Calculated properties

Task: estimate the DD-RSH-CAM result for a Ru atom occupying a Cd lattice site (Ru_Cd) in wurtzite cadmium sulphide (P6_3mc).
Answer: d_NN(Ru–S) at q = +2 2.23 Å, magnitude of the Ru displacement from its lattice site for defect charge +2 0.02 Å, d_NN(Ru–S) at q = 0 2.47 Å and magnitude of the Ru displacement from its lattice site for defect charge 0 0.02 Å

Q: What does HSE give for a Ru interstitial defect (Ru_i) in 2H-molybdenum disulphide?
A: The d_NN(Ru–S) at q = +2 is 2.39 Å, the d_NN(Ru–S) at q = 0 is 2.21 Å, the d_NN(Ru–S) at q = -1 is 2.18 Å and the d_NN(Ru–S) at q = -2 is 2.17 Å.